a-GaZnO (Ga:Zn = 1:1), Ga atom (bonded to 4 O at 1.82 to 1.92 Å), defect-free, quenched sample 6 by DFT-r2SCAN (remark: such values missed their lab check; a learned potential made the glass) -> C_Q(⁷¹Ga) -18.1 MHz, ηQ 0.81
amorphous Ga-Zn oxide (Ga:Zn = 2:1), Ga atom (bonded to 4 O; 3.59 Å from the defect) at interstitial H (charge -1; as H on metal; nearest metals Zn at 1.7 Å, Zn at 1.7 Å, Ga at 2.5 Å, Ga at 3.1 Å and Ga at 3.3 Å) by HSE06 on r²SCAN geometries (remark: such values missed their lab check; a learned potential made the glass; usually not the lowest form at this charge; includes a lasting rearrangement of the glass) -> C_Q(⁷¹Ga) -6.9 MHz
a-InGaZnO (In:Ga:Zn = 2:3:1), Ga atom (bonded to 4 O at 1.81 to 1.85 Å), defect-free, quenched sample 7 by DFT-r2SCAN (remark: such values missed their lab check; a learned potential made the glass) -> C_Q(⁷¹Ga) 17.1 MHz, ηQ 0.33
a-GaZnO (Ga:Zn = 5:1), Ga atom (bonded to 4 O; 3.59 Å from the defect) at interstitial H (charge -1; as H on metal; nearest metals Ga at 1.6 Å, Ga at 2.3 Å, Ga at 2.6 Å, Ga at 3.0 Å and Ga at 3.2 Å) by DFT-r2SCAN (remark: such values missed their lab check; a learned potential made the glass; usually not the lowest form at this charge) -> C_Q(⁷¹Ga) -33.7 MHz, ηQ 0.19
amorphous In-Ga oxide (In:Ga = 2:1), Ga atom (bonded to 4 O; 3.94 Å from the defect) at an O vacancy (charge +2; the missing O was bonded to 4 In; nearest metals In at 1.8 Å, In at 2.3 Å, In at 2.5 Å, In at 2.8 Å and Ga at 3.5 Å) by HSE06 on r²SCAN geometries (remark: such values missed their lab check; a learned potential made the glass; includes a lasting rearrangement of the glass) -> C_Q(⁷¹Ga) 23.4 MHz
amorphous Ga2O3, Ga atom (bonded to 4 O; 3.16 Å from the defect) at an O vacancy holding one H (charge -1; as H on metal; the missing O was bonded to 3 Ga; nearest metals Ga at 1.5 Å, Ga at 1.8 Å, Ga at 2.2 Å, Ga at 3.3 Å and Ga at 3.4 Å) by DFT-r2SCAN (remark: such values missed their lab check; a learned potential made the glass; metals trap two of the electrons) -> C_Q(⁷¹Ga) -25.7 MHz, ηQ 0.71
a-InGaO (In:Ga = 1:1), Ga atom (bonded to 5 O at 1.85 to 2.07 Å), defect-free, quenched sample 8 by HSE06 on r²SCAN geometries (remark: such values missed their lab check; a learned potential made the glass) -> C_Q(⁷¹Ga) -13.4 MHz
a-InGaZnO (In:Ga:Zn = 1:2:1), Ga atom (bonded to 4 O; 3.78 Å from the defect) at an O vacancy (charge +2; the missing O was bonded to 1 In and 2 Ga; nearest metals Ga at 2.1 Å, Ga at 2.3 Å, In at 3.2 Å, In at 3.4 Å and Ga at 3.5 Å) by DFT-r2SCAN (remark: such values missed their lab check; a learned potential made the glass; the structure isn't a minimum in HSE06; includes a lasting rearrangement of the glass) -> C_Q(⁷¹Ga) 15.4 MHz, ηQ 0.64
a-InGaO (In:Ga = 1:5), Ga atom (bonded to 5 O; to 4 O without the defect; 3.76 Å from the defect) at an O vacancy (charge +2; the missing O was bonded to 1 In and 2 Ga; nearest metals Ga at 2.5 Å, In at 2.7 Å, In at 3.4 Å, Ga at 3.6 Å and Ga at 3.7 Å) by DFT-r2SCAN (remark: such values missed their lab check; a learned potential made the glass; includes a lasting rearrangement of the glass) -> C_Q(⁷¹Ga) 17.3 MHz, ηQ 0.49
amorphous In-Ga-Zn oxide (In:Ga:Zn = 1:3:2), Ga atom (neighbours O at 1.82, 1.86 and 1.93 Å; H at 1.55 Å; nearest metal Ga at 3.20 Å; 1.55 Å from the defect) at an O vacancy with one H 3.9 Å away (charge -1; as H on metal; the missing O was bonded to 2 Ga and 1 Zn; the metals nearest to the vacant site are Zn at 1.2 Å, Ga at 1.8 Å, Ga at 2.2 Å, Zn at 3.1 Å and Zn at 3.6 Å) by HSE06 on r²SCAN geometries (remark: such values missed their lab check; a learned potential made the glass; metals trap two of the electrons, and in HSE06 such forms are almost never as stable as charge +1; includes a lasting rearrangement of the glass; the sign means little, as η is near 1) -> C_Q(⁷¹Ga) -29.5 MHz, ηQ 0.90
amorphous In-Ga-Zn oxide (In:Ga:Zn = 4:1:1), Ga atom (bonded to 4 O at 1.84 to 1.90 Å), defect-free, quenched sample 6 by DFT-r2SCAN (remark: such values missed their lab check; a learned potential made the glass) -> C_Q(⁷¹Ga) 17.9 MHz, ηQ 0.71
a-InGaZnO (In:Ga:Zn = 3:2:1), Ga atom (bonded to 4 O; to 5 O without the defect; 2.16 Å from the defect) at an O vacancy (charge 0; the missing O was bonded to 2 In and 1 Ga; nearest metals In at 1.5 Å, In at 1.8 Å, Ga at 2.2 Å, In at 3.6 Å and Ga at 3.7 Å) by LAK on r²SCAN geometries (remark: such values missed their lab check; a learned potential made the glass; the structure isn't a minimum in HSE06) -> C_Q(⁷¹Ga) 18.9 MHz
amorphous In-Ga oxide (In:Ga = 1:2), Ga atom (bonded to 5 O; 3.90 Å from the defect) at an O vacancy with two H 3.5 and 4.1 Å away (charge 0; as two H on metals; the missing O was bonded to 1 In and 2 Ga; the metals nearest to the vacant site are Ga at 2.0 Å, In at 2.0 Å, Ga at 2.3 Å, In at 3.0 Å and In at 3.5 Å) by LAK on r²SCAN geometries (remark: such values missed their lab check; a learned potential made the glass) -> C_Q(⁷¹Ga) -17.4 MHz
a-InGaZnO (In:Ga:Zn = 1:4:1), Ga atom (bonded to 6 O at 1.92 to 2.04 Å), defect-free, quenched sample 4 by HSE06 on r²SCAN geometries (remark: such values missed their lab check; a learned potential made the glass) -> C_Q(⁷¹Ga) 12.0 MHz
amorphous InGaZnO4, Ga atom (neighbours O at 1.80, 1.82, 1.86 and 1.89 Å; nearest metal Zn at 2.90 Å; 3.65 Å from the defect) at interstitial H (charge +1; as a hydroxyl; nearest metals Ga at 2.6 Å, In at 2.7 Å, In at 2.7 Å, Ga at 3.0 Å and Zn at 3.4 Å) by DFT-r2SCAN (remark: such values missed their lab check; a learned potential made the glass; includes a lasting rearrangement of the glass) -> C_Q(⁷¹Ga) 13.6 MHz, ηQ 0.84
a-InGaZnO (In:Ga:Zn = 1:3:6), Ga atom (with a share of the trapped electrons; neighbours O at 1.90, 1.94 and 1.99 Å; nearest metal Zn at 2.47 Å; 1.79 Å from the defect) at an O vacancy holding one H (charge -1; as H on metal; the missing O was bonded to 1 Ga and 3 Zn; nearest metals Zn at 1.7 Å, Ga at 1.8 Å, Zn at 2.1 Å, Zn at 2.1 Å and Ga at 3.4 Å) by DFT-r2SCAN (remark: such values missed their lab check; a learned potential made the glass; it may ionize in a larger cell; metals trap two of the electrons, and in HSE06 such forms are almost never as stable as charge +1) -> C_Q(⁷¹Ga) -23.0 MHz, ηQ 0.57
a-GaZnO (Ga:Zn = 1:5), Ga atom (bonded to 4 O; 3.97 Å from the defect) at an O vacancy (charge 0; the missing O was bonded to 4 Zn; nearest metals Zn at 1.5 Å, Zn at 1.8 Å, Zn at 1.9 Å, Zn at 2.5 Å and Zn at 3.3 Å) by DFT-r2SCAN (remark: such values missed their lab check; a learned potential made the glass) -> C_Q(⁷¹Ga) -9.7 MHz, ηQ 0.34
amorphous Ga-Zn oxide (Ga:Zn = 1:2), Ga atom (with a share of the trapped electrons; neighbours O at 1.87, 1.91 and 1.93 Å; nearest metal Zn at 2.51 Å; 1.66 Å from the defect) at an O vacancy (charge 0; the missing O was bonded to 1 Ga and 3 Zn; nearest metals Zn at 1.4 Å, Ga at 1.7 Å, Zn at 1.9 Å, Zn at 2.4 Å and Zn at 3.4 Å) by LAK on r²SCAN geometries (remark: such values missed their lab check; a learned potential made the glass) -> C_Q(⁷¹Ga) -16.3 MHz, ηQ 0.51